| Compound | System | Theory | Remark | ¹⁷O quadrupole coupling constant (C_Q) [MHz] |
|---|---|---|---|---|
| amorphous InGaZnO$_{4}$ cooled from the melt at 270 K/ps | O atom (bonded to 1 In, 1 Ga and 1 Zn at 1.82 to 2.06 Å), sample 3, generated by quenching, no defect introduced | LAK on r²SCAN geometries | such values missed their lab check; a learned potential made the glass | -4.63 |